First-principles data

At the DFT-LDA level, Nb4Hf (R-3m, no. 166) shows an electronic DOS in a window of about ±0.2 eV centered on the Fermi energy of 1.425 states/eV per atom.

According to r2SCAN meta-GGA, NbRuZn2 (P4/mmm) has an electronic DOS in a window of about ±0.2 eV centered on the Fermi energy of 0.629 states/eV per atom, an average band velocity magnitude at EF of 5.271 10⁵ m/s, a direction-averaged Drude plasma frequency of 6.653 eV, a bare in-plane plasma frequency ωp,ab of 7.394 eV, a ħω_p,c of 4.843 eV and a product of resistivity and electron mean free path, averaged over directions of 7.465 10⁻¹⁶ Ω m².

According to r2SCAN+rVV10, B19 IrW has an electronic DOS in a window of about ±0.2 eV centered on the Fermi energy of 0.588 states/eV per atom and an average band velocity magnitude at EF of 6.029 10⁵ m/s.

At the HSE06 hybrid DFT level, Mn8Co (I4/mmm, no. 139) (lattice parameters set to CoNi8 values) shows an electronic DOS in a window of about ±0.2 eV centered on the Fermi energy of 0.321 states/eV per atom, a spin polarisation near the Fermi level of -33.79 % and a largest local magnetic moment (spin contribution) of 3.769 Bohr magnetons.